Simulation summary

Zr3Ga (I-4), (110) surface; DFT-r2SCAN; work function Φ 3.59 eV
Sc₂SbS (Pnma, orthorhombic), (013) facet; r2SCAN+rVV10; work function Φ 3.87 eV